Simulation summary

1. Au2ZnGa8 [C2/m]: r2SCAN principal component of the electric field gradient at the gold site 15.7 ×10²¹ V/m², asymmetry parameter η of the Au EFG tensor 0.96, magnitude of C_Q(Au) 207 MHz, highest zero-field quadrupole resonance frequency of the Au nuclei 119 MHz
2. MgZr4Co2In4 [P2/m]: r2SCAN principal component of the electric field gradient at the magnesium site -2.80 ×10²¹ V/m², asymmetry parameter η of the Mg EFG tensor 0.41, magnitude of C_Q(Mg) 13.5 MHz, highest zero-field quadrupole resonance frequency of the Mg nuclei 3.92 MHz, principal component of the electric field gradient at the cobalt site 7.64 ×10²¹ V/m², asymmetry parameter η of the Co EFG tensor 0.51
3. pyrochlore Cu₂F₆Hg₂S: r2SCAN principal component of the electric field gradient at the mercury site -54.8 ×10²¹ V/m², asymmetry parameter η of the Hg EFG tensor 0.00
4. AgCs₃F₉Hg₂ [P3̄m1, No. 164]: r2SCAN principal component of the electric field gradient at the mercury site -0.71 ×10²¹ V/m², asymmetry parameter η of the Hg EFG tensor 0.00, magnitude of C_Q(Hg) 6.66 MHz, highest zero-field quadrupole resonance frequency of the Hg nuclei 3.33 MHz
5. AuC₂GeSc₄ [P6̄m2, No. 187]: r2SCAN principal component of the electric field gradient at the gold site 4.95 ×10²¹ V/m², asymmetry parameter η of the Au EFG tensor 0.00, magnitude of C_Q(Au) 65.5 MHz, highest zero-field quadrupole resonance frequency of the Au nuclei 32.7 MHz
6. Sr5Au2O8 [I4/mmm]: r2SCAN principal component of the electric field gradient at the gold site 18.2 ×10²¹ V/m², asymmetry parameter η of the Au EFG tensor 0.00, magnitude of C_Q(Au) 240 MHz, highest zero-field quadrupole resonance frequency of the Au nuclei 120 MHz
7. AuBa₄Br₂Ir [P2/m, No. 10]: r²SCAN+rVV10 principal component of the electric field gradient at the iridium site -6.04 ×10²¹ V/m², asymmetry parameter η of the Ir EFG tensor 0.41, magnitude of C_Q(Ir) 119 MHz, highest zero-field quadrupole resonance frequency of the Ir nuclei 61.3 MHz, principal component of the electric field gradient at the gold site 13.0 ×10²¹ V/m², asymmetry parameter η of the Au EFG tensor 0.99
8. Li2LaNpO2Se2 [P4mm]: r2SCAN principal component of the electric field gradient at the lithium site 0.031 ×10²¹ V/m², asymmetry parameter η of the Li EFG tensor 0.97, magnitude of C_Q(Li) 0.030 MHz, highest zero-field quadrupole resonance frequency of the Li nuclei 0.017 MHz, principal component of the electric field gradient at the lanthanum site 8.19 ×10²¹ V/m², asymmetry parameter η of the La EFG tensor 0.00
9. Ir₆O₁₉Sr₄ [I23, No. 197]: r2SCAN principal component of the electric field gradient at the iridium site -20.0 ×10²¹ V/m², asymmetry parameter η of the Ir EFG tensor 0.05
10. LaY2MgC [P4/mmm]: r2SCAN principal component of the electric field gradient at the carbon site -0.04 ×10²¹ V/m²
11. AuMg₃Pd₂Y₃ [P6̄2m, No. 189]: r2SCAN principal component of the electric field gradient at the gold site 6.81 ×10²¹ V/m², asymmetry parameter η of the Au EFG tensor 0.00
12. AcRuIrGe2 [I-4m2]: r2SCAN principal component of the electric field gradient at the iridium site 6.52 ×10²¹ V/m², asymmetry parameter η of the Ir EFG tensor 0.00, magnitude of C_Q(Ir) 129 MHz, highest zero-field quadrupole resonance frequency of the Ir nuclei 64.3 MHz
13. Au₂Ba₁₃ [P1̄, No. 2]: r2SCAN principal component of the electric field gradient at the gold site -4.42 ×10²¹ V/m², asymmetry parameter η of the Au EFG tensor 0.83, magnitude of C_Q(Au) 58.5 MHz, highest zero-field quadrupole resonance frequency of the Au nuclei 32.4 MHz
14. AuCa₅Ga₂ [I4/mcm, No. 140]: r2SCAN principal component of the electric field gradient at the gold site -8.30 ×10²¹ V/m², asymmetry parameter η of the Au EFG tensor 0.00, magnitude of C_Q(Au) 110 MHz, highest zero-field quadrupole resonance frequency of the Au nuclei 54.9 MHz
15. In₅PtSc [P4/mmm, No. 123]: r2SCAN principal component of the electric field gradient at the platinum site 3.93 ×10²¹ V/m², asymmetry parameter η of the Pt EFG tensor 0.00
16. AuPd₆Sn₂ [C2/m, No. 12]: r2SCAN principal component of the electric field gradient at the gold site -2.71 ×10²¹ V/m², asymmetry parameter η of the Au EFG tensor 0.75, magnitude of C_Q(Au) 35.8 MHz, highest zero-field quadrupole resonance frequency of the Au nuclei 19.5 MHz